## tantalum nitride (TaN) (Fm-3m), self-supporting film (orientation (111), thickness 0.38 nm), thickness 3 atomic layers, two Ta-terminated surfaces, T = 300 K, I ∥ [10-1]
r2SCAN meta-GGA results
remark: not checked against measurements
conductance per unit width in the ballistic limit: 5.59 G₀/nm
ballistic conductance per unit cross-sectional area: 1.14 ×10¹⁵ S/m²
ballistic conductance per area normalized to the bulk value: 0.691
conductivity ratio σ/σ_bulk assuming equal, constant relaxation times: 0.446

## niobium (Nb) (Im-3m), self-supporting film (orientation (110), thickness 1.17 nm), 5 atomic layers thick, top surface covered by an ordered hydrogen overlayer at 6.4 atoms nm⁻², T = 300 K, current ∥ [1-1-1]
RPBE on rescaled r2SCAN geometries results
remark: not checked against measurements
ballistic conductance per width G/W at -0.2 eV relative to the Fermi level: 19.7 G₀/nm
ballistic conductance per width G/W at -0.1 eV relative to the Fermi level: 18.2 G₀/nm
ballistic conductance per width G/W at +0.1 eV relative to the Fermi level: 16.4 G₀/nm
ballistic conductance per width G/W at +0.2 eV relative to the Fermi level: 15.9 G₀/nm

## Al3Zr (I4/mmm), free-standing 0.44 nm thick (101) film, D023 structure, 9 atomic layers, both faces Al-terminated and cut 0.49 Å above the next Al layer, 300 K, current along [1-1-1]
r2SCAN meta-GGA results
remark: not checked against measurements; the relaxation wasn't fully converged; magnetic here, unlike the bulk, perhaps spuriously; functionals differ widely on its moments
ballistic conductance per width G/W at -0.2 eV relative to the Fermi level: 2.91 G₀/nm
ballistic conductance per width G/W at -0.1 eV relative to the Fermi level: 3.06 G₀/nm
ballistic conductance per width G/W at +0.1 eV relative to the Fermi level: 3.06 G₀/nm
ballistic conductance per width G/W at +0.2 eV relative to the Fermi level: 2.87 G₀/nm

## Os2Al3 (I4/mmm), free-standing 1.1 nm thick (110) film, 5 atomic layers, 300 K, current along [1-1-1]
PBEsol on rescaled r2SCAN geometries results
remark: not checked against measurements
ballistic conductance per width G/W at -0.2 eV relative to the Fermi level: 6.40 G₀/nm
ballistic conductance per width G/W at -0.1 eV relative to the Fermi level: 7.34 G₀/nm
ballistic conductance per width G/W at +0.1 eV relative to the Fermi level: 5.75 G₀/nm
ballistic conductance per width G/W at +0.2 eV relative to the Fermi level: 5.10 G₀/nm

## triniobium aluminide (Nb3Al) (Pm-3n), self-supporting film (orientation (100), thickness 0.72 nm), 5 atomic layers thick, Al/Nb-terminated on both sides, at 300 K, current parallel to the better-conducting in-plane <100> axis
PBEsol + non-self-consistent spin-orbit coupling on rescaled r2SCAN geometries results
remark: not checked against measurements; functionals differ widely on its moments
ballistic conductance per width G/W at -0.2 eV relative to the Fermi level: 6.88 G₀/nm
ballistic conductance per width G/W at -0.1 eV relative to the Fermi level: 6.96 G₀/nm
ballistic conductance per width G/W at +0.1 eV relative to the Fermi level: 3.59 G₀/nm
ballistic conductance per width G/W at +0.2 eV relative to the Fermi level: 2.99 G₀/nm

## palladium monosilicide (PdSi) (Pnma), self-supporting film (orientation (010), thickness 0.69 nm), 4-monolayer film, J ∥ [100], 300 K
r2SCAN meta-GGA results
remark: not checked against measurements
conductance per unit width in the ballistic limit: 5.10 G₀/nm
ballistic conductance per unit cross-sectional area: 0.573 ×10¹⁵ S/m²
ballistic conductance per area normalized to the bulk value: 0.947
conductivity ratio σ/σ_bulk assuming equal, constant relaxation times: 0.684

## nickel monosilicide (NiSi) (Pnma), self-supporting film (orientation (010), thickness 3 nm), 18 atomic layers thick, top surface covered by an ordered hydrogen overlayer at 3.5 atoms nm⁻², T = 300 K, current ∥ [100]
PBEsol on rescaled r2SCAN geometries results
remark: not checked against measurements
conductance per unit width in the ballistic limit: 20.1 G₀/nm
ballistic conductance per unit cross-sectional area: 0.520 ×10¹⁵ S/m²
ballistic conductance per area normalized to the bulk value: 0.795
conductivity ratio σ/σ_bulk assuming equal, constant relaxation times: 0.631
G_bal/G_bal,clean along the same crystal direction: 0.900

## cobalt monosilicide (CoSi) (P2_13), self-supporting film (orientation (100), thickness 1.1 nm), 20 atomic layers, Co/Si termination on both surfaces, each cut 0.87 Å above the next Co/Si layer, ordered N adlayer on the top surface at 5.2 atoms/nm², T = 300 K, transport along the higher-conductance in-plane <100> direction
r2SCAN meta-GGA results
remark: not checked against measurements; magnetic here, unlike the bulk, perhaps spuriously; functionals differ widely on its moments; the adsorbed layer is unstable against desorbing as molecules
conductance per unit width in the ballistic limit: 2.94 G₀/nm
ballistic conductance per unit cross-sectional area: 0.208 ×10¹⁵ S/m²
ballistic conductance per area normalized to the bulk value: 3.17
conductivity ratio σ/σ_bulk assuming equal, constant relaxation times: 3.36
percentage of ballistic conductance carried by majority-spin electrons: 58 %
G_bal/G_bal,clean along the same crystal direction: 0.820

## PtAl2 (Fm-3m), free-standing 1.08 nm thick (100) film, 7 atomic layers, both faces Al-terminated, 300 K, current along [001]
PBEsol + non-self-consistent spin-orbit coupling on rescaled r2SCAN geometries results
remark: not checked against measurements
ballistic conductance per width G/W at -0.2 eV relative to the Fermi level: 8.45 G₀/nm
ballistic conductance per width G/W at -0.1 eV relative to the Fermi level: 9.30 G₀/nm
ballistic conductance per width G/W at +0.1 eV relative to the Fermi level: 8.44 G₀/nm
ballistic conductance per width G/W at +0.2 eV relative to the Fermi level: 9.49 G₀/nm

## Al3Ti (I4/mmm), free-standing 1.83 nm thick (101) film, D022 structure, 21 atomic layers, both faces Al-terminated and cut 0.87 Å above the next Al layer, 300 K, current along [1-1-1]
r2SCAN meta-GGA results
remark: not checked against measurements
conductance per unit width in the ballistic limit: 9.36 G₀/nm
ballistic conductance per unit cross-sectional area: 0.396 ×10¹⁵ S/m²
ballistic conductance per area normalized to the bulk value: 0.768
conductivity ratio σ/σ_bulk assuming equal, constant relaxation times: 0.605

## nickel (Ni) (Fm-3m), self-supporting film (orientation (100), thickness 1.21 nm), 7-monolayer film, J ∥ [011], 300 K
r2SCAN on rescaled PBEsol geometries results
remark: not checked against measurements
ballistic conductance per width G/W at -0.2 eV relative to the Fermi level: 22.2 G₀/nm
ballistic conductance per width G/W at -0.1 eV relative to the Fermi level: 23.4 G₀/nm
ballistic conductance per width G/W at +0.1 eV relative to the Fermi level: 25.8 G₀/nm
ballistic conductance per width G/W at +0.2 eV relative to the Fermi level: 23.9 G₀/nm

## Pd2Al3 (P-3m1), free-standing 0.84 nm thick (11-20) film, 4 atomic layers, 300 K, current along [0001]
PBEsol + non-self-consistent spin-orbit coupling on rescaled r2SCAN geometries results
remark: not checked against measurements
conductance per unit width in the ballistic limit: 6.25 G₀/nm
ballistic conductance per unit cross-sectional area: 0.575 ×10¹⁵ S/m²
ballistic conductance per area normalized to the bulk value: 1.28
conductivity ratio σ/σ_bulk assuming equal, constant relaxation times: 1.00

## PtAl (P213), free-standing 0.73 nm thick (100) film, 6 atomic layers, both faces Al/Pt-terminated and cut 0.92 Å above the next Al/Pt layer, with 4.2 H atoms/nm² adsorbed in an ordered layer on the top face, 300 K, current along the less conductive in-plane <100> axis
r2SCAN meta-GGA results
remark: not checked against measurements
conductance per unit width in the ballistic limit: 2.99 G₀/nm
ballistic conductance per unit cross-sectional area: 0.316 ×10¹⁵ S/m²
ballistic conductance per area normalized to the bulk value: 1.56
conductivity ratio σ/σ_bulk assuming equal, constant relaxation times: 1.38
G_bal/G_bal,clean along the same crystal direction: 0.680

## Pt2Al3 (P-3m1), self-supporting film (orientation (0001), thickness 3.11 nm), 30 atomic layers thick, terminated on each side by Al 0.97 Å above the next Pt plane before relaxation, current in the [11-20] direction at 300 K
RPBE on rescaled r2SCAN geometries results
remark: not checked against measurements
conductance per unit width in the ballistic limit: 19.3 G₀/nm
ballistic conductance per unit cross-sectional area: 0.475 ×10¹⁵ S/m²
ballistic conductance per area normalized to the bulk value: 1.00
conductivity ratio σ/σ_bulk assuming equal, constant relaxation times: 0.919

## Pd2Si (P-62m), free-standing 1.25 nm thick (0001) film, 7 atomic layers, both faces Pd/Si-terminated and cut 1.75 Å above the next Pd/Si layer, 300 K, current along [1-100]
RPBE on rescaled r2SCAN geometries results
remark: not checked against measurements
conductance per unit width in the ballistic limit: 4.06 G₀/nm
ballistic conductance per unit cross-sectional area: 0.249 ×10¹⁵ S/m²
ballistic conductance per area normalized to the bulk value: 0.703
conductivity ratio σ/σ_bulk assuming equal, constant relaxation times: 0.804

## cobalt (Co) (P6_3/mmc), self-supporting film (orientation (0001), thickness 0.79 nm), 4 atomic layers thick, top surface covered by an ordered fluorine overlayer at 9.6 atoms nm⁻², T = 300 K, current ∥ [1-100]
GGA-PBEsol results
remark: not checked against measurements; a lower magnetic state may have been missed
ballistic conductance per width G/W at -0.2 eV relative to the Fermi level: 9.78 G₀/nm
ballistic conductance per width G/W at -0.1 eV relative to the Fermi level: 9.87 G₀/nm
ballistic conductance per width G/W at +0.1 eV relative to the Fermi level: 11.6 G₀/nm
ballistic conductance per width G/W at +0.2 eV relative to the Fermi level: 11.8 G₀/nm